DFT results

| compound | case | functional | remark | density of states within about 0.2 eV of the Fermi energy [states/eV per atom] |
|---|---|---|---|---|
| D019 Mg3Sn(0001) slab | 5.2 Å film | LDA | doubtful | 0.556 |